Computed values

the sublimation Hf2(dmap)2(OiPr)6(s) → Hf2(dmap)2(OiPr)6(g) (molecular crystal, space group P-1, 2 formula units per primitive cell, hypothetical packing copied from the Zr analogue, an ordered model of a disordered crystal) was studied in r2SCAN-D4//rev-vdW-DF2 (remark: the same calculation in rev-vdW-DF2 missed its lab check on differences between like compounds), where its ΔE_sub (static, no vibrations) equals 139.8 kJ mol⁻¹, its estimated sublimation enthalpy ΔH_sub at 298 K (static ΔE_sub − 2RT) equals 134.9 kJ mol⁻¹ and its D4 dispersion contribution to the static sublimation energy equals 104.2 kJ mol⁻¹. Within rev-vdW-DF2, solid Al(C4H11N)(Me)Cl2 (C4H11N has SMILES CC(C)(C)N) (molecular solid, space group P212121, 4 formula units in the primitive cell) (remark: this method missed its lab check on differences between like compounds; this functional's sublimation energies depend on the pseudopotentials) is found to have a ΔE_sub (static, no vibrations) of 115.4 kJ mol⁻¹, a latent heat of sublimation at 298 K of 110.4 kJ mol⁻¹, an energy cost of breaking up the lattice into free molecules without geometry relaxation of 125.7 kJ mol⁻¹ and a single-molecule energy change on optimisation in vacuo from the solid-state geometry of -10.3 kJ mol⁻¹. Within PBE0-D4//rev-vdW-DF2, solid Mo(C5H12N2S)(CO)5 (C5H12N2S has SMILES CN(C)C(=S)N(C)C) (P21/c phase, molecular solid, 4 formula units in each primitive cell) (remark: the same calculation in rev-vdW-DF2 missed its lab check on differences between like compounds) is found to have a ΔE_sub (static, no vibrations) of 118.7 kJ mol⁻¹, a latent heat of sublimation at 298 K of 113.3 kJ mol⁻¹ and a D4 dispersion contribution to the static sublimation energy of 112.7 kJ mol⁻¹. solid Mo(C5H8N2)2(C5H7N2)2(NtBu)2 (C5H8N2 has SMILES Cc1cc(C)[nH]n1, C5H7N2 has SMILES Cc1cc(C)[n-]n1) (molecular crystal, space group Pc, 2 formula units per primitive cell) was studied in rev-vdW-DF2 (remark: this method missed its lab check on differences between like compounds; this functional's sublimation energies depend on the pseudopotentials), where its ΔE_sub (static, no vibrations) equals 171.4 kJ mol⁻¹, its estimated sublimation enthalpy ΔH_sub at 298 K (static ΔE_sub − 2RT) equals 166.4 kJ mol⁻¹, its energy cost of breaking up the lattice into free molecules without geometry relaxation equals 180.0 kJ mol⁻¹ and its single-molecule energy change on optimisation in vacuo from the solid-state geometry equals -8.6 kJ mol⁻¹. Within PBE0-D4//rev-vdW-DF2, solid Al(iPr-guan)(NMe2)2 (P21/c phase, molecular solid, 4 formula units in each primitive cell) (remark: the same calculation in rev-vdW-DF2 missed its lab check on differences between like compounds) is found to have a ΔE_sub (static, no vibrations) of 93.8 kJ mol⁻¹, an estimated sublimation enthalpy ΔH_sub at 298 K (static ΔE_sub − 2RT) of 88.9 kJ mol⁻¹ and a D4 dispersion contribution to the static sublimation energy of 101.7 kJ mol⁻¹. Within PBE0-D4//rev-vdW-DF2, solid Co(C14H20Si2) (C14H20Si2 has SMILES C[Si](C)(c1ccc[cH-]1)[Si](C)(C)[c-]1cccc1) (molecular solid, space group P21, 2 formula units in the primitive cell) (remark: the same calculation in rev-vdW-DF2 missed its lab check on differences between like compounds) is found to have a ΔE_sub (static, no vibrations) of 101.5 kJ mol⁻¹, an estimated sublimation enthalpy ΔH_sub at 298 K (static ΔE_sub − 2RT) of 96.5 kJ mol⁻¹ and a D4 dispersion contribution to the static sublimation energy of 109.1 kJ mol⁻¹. Within rev-vdW-DF2, solid Ti(C4H10Se)2Cl4 (C4H10Se has SMILES CC[Se]CC) (molecular crystal, space group P21/c, 4 formula units per primitive cell) (remark: this method missed its lab check on differences between like compounds; this functional's sublimation energies depend on the pseudopotentials) is found to have a ΔE_sub (static, no vibrations) of 136.1 kJ mol⁻¹, an estimated sublimation enthalpy ΔH_sub at 298 K (static ΔE_sub − 2RT) of 131.1 kJ mol⁻¹, an energy cost of breaking up the lattice into free molecules without geometry relaxation of 143.2 kJ mol⁻¹ and a single-molecule energy change on optimisation in vacuo from the solid-state geometry of -7.1 kJ mol⁻¹. solid C2H4Cl6Si2 (SMILES Cl[Si](Cl)(Cl)CC[Si](Cl)(Cl)Cl) (P21/c phase, molecular solid, 2 formula units in each primitive cell) was studied in PBE0-D4//rev-vdW-DF2 (remark: the same calculation in rev-vdW-DF2 missed its lab check on differences between like compounds), where its ΔE_sub (static, no vibrations) equals 88.3 kJ mol⁻¹, its latent heat of sublimation at 298 K equals 83.9 kJ mol⁻¹ and its D4 dispersion contribution to the static sublimation energy equals 101.7 kJ mol⁻¹. Within rev-vdW-DF2, solid Zn(tmeda)ICl (C2/c phase, molecular solid, 4 formula units in each primitive cell) (remark: this method missed its lab check on differences between like compounds; this functional's sublimation energies depend on the pseudopotentials) is found to have a ΔE_sub (static, no vibrations) of 132.1 kJ mol⁻¹, an estimated sublimation enthalpy ΔH_sub at 298 K (static ΔE_sub − 2RT) of 127.2 kJ mol⁻¹, an energy cost of breaking up the lattice into free molecules without geometry relaxation of 141.1 kJ mol⁻¹ and a single-molecule energy change on optimisation in vacuo from the solid-state geometry of -9.0 kJ mol⁻¹. solid Rh(C6H4F3)(PMe3)(C2H4) (C6H4F3 has SMILES FC(F)(F)[c-]1cccc1) (8-formula-unit primitive cell of the Pbca molecular solid) was studied in rev-vdW-DF2 (remark: this method missed its lab check on differences between like compounds; this functional's sublimation energies depend on the pseudopotentials), where its ΔE_sub (static, no vibrations) equals 106.3 kJ mol⁻¹, its estimated sublimation enthalpy ΔH_sub at 298 K (static ΔE_sub − 2RT) equals 101.4 kJ mol⁻¹, its energy cost of breaking up the lattice into free molecules without geometry relaxation equals 114.6 kJ mol⁻¹ and its single-molecule energy change on optimisation in vacuo from the solid-state geometry equals -8.3 kJ mol⁻¹. the sublimation Ga2(C8H15N2)2(Me)4(s) → Ga2(C8H15N2)2(Me)4(g) (C8H15N2 has SMILES CC(C)(C)N=C1CCC[N-]1) (molecular crystal, sp. gr. P21/c, Z(primitive) = 4, assumed isotypic with the Al analogue) was studied in rev-vdW-DF2 (remark: this method missed its lab check on differences between like compounds; this functional's sublimation energies depend on the pseudopotentials), where its ΔE_sub (static, no vibrations) equals 142.0 kJ mol⁻¹, its estimated sublimation enthalpy ΔH_sub at 298 K (static ΔE_sub − 2RT) equals 137.1 kJ mol⁻¹, its energy cost of breaking up the lattice into free molecules without geometry relaxation equals 148.8 kJ mol⁻¹ and its single-molecule energy change on optimisation in vacuo from the solid-state geometry equals -6.8 kJ mol⁻¹. Within rev-vdW-DF2, the sublimation of 1/2 W₂Cl₁₀(s) to WCl₅(g) (1-formula-unit primitive cell of a hypothetical P1̄ molecular crystal, packed as in the analogous Mo compound) (remark: this method missed its lab check on differences between like compounds; the crystal's electronic state is unsure; this functional's sublimation energies depend on the pseudopotentials) is found to have a ΔE_sub (static, no vibrations) of 107.8 kJ mol⁻¹ and a latent heat of sublimation at 298 K of 102.8 kJ mol⁻¹. Within r2SCAN+rVV10//rev-vdW-DF2, solid Ta(C19H33N3)(NMe2)3 (C19H33N3 has SMILES C1CCC(N=C([N-]C2CCCCC2)[N-]C2CCCCC2)CC1) (molecular crystal, space group P-1, 2 formula units per primitive cell) (remark: the same calculation in rev-vdW-DF2 missed its lab check on differences between like compounds) is found to have a ΔE_sub (static, no vibrations) of 172.8 kJ mol⁻¹ and an estimated sublimation enthalpy ΔH_sub at 298 K (static ΔE_sub − 2RT) of 167.9 kJ mol⁻¹. Within r2SCAN-D4//rev-vdW-DF2, solid Hf(C5H5)(NMe2)2Cl (molecular crystal, sp. gr. P21/c, Z(primitive) = 4, assumed isotypic with the Ti analogue) (remark: the same calculation in rev-vdW-DF2 missed its lab check on differences between like compounds) is found to have a ΔE_sub (static, no vibrations) of 83.5 kJ mol⁻¹, an estimated sublimation enthalpy ΔH_sub at 298 K (static ΔE_sub − 2RT) of 78.5 kJ mol⁻¹ and a D4 dispersion contribution to the static sublimation energy of 49.7 kJ mol⁻¹. Within PBE0-D4//rev-vdW-DF2, solid In(hfac)(Me)2 (molecular crystal, space group I41/a, 8 formula units per primitive cell, an ordered model of a disordered crystal) (remark: the same calculation in rev-vdW-DF2 missed its lab check on differences between like compounds; the volume may be wrong, to judge by measurements; a free molecule has an imaginary mode) is found to have a ΔE_sub (static, no vibrations) of 79.1 kJ mol⁻¹, a latent heat of sublimation at 298 K of 72.8 kJ mol⁻¹ and a D4 dispersion contribution to the static sublimation energy of 82.0 kJ mol⁻¹. Within r2SCAN+rVV10//rev-vdW-DF2, solid Ru(C12H17O)(C5Me5) (C12H17O has SMILES C=C(C)C=C1C=C([O-])CC(C)(C)C1) (P21/c phase, molecular solid, 4 formula units in each primitive cell) (remark: the same calculation in rev-vdW-DF2 missed its lab check on differences between like compounds) is found to have a ΔE_sub (static, no vibrations) of 138.7 kJ mol⁻¹ and an estimated sublimation enthalpy ΔH_sub at 298 K (static ΔE_sub − 2RT) of 133.7 kJ mol⁻¹.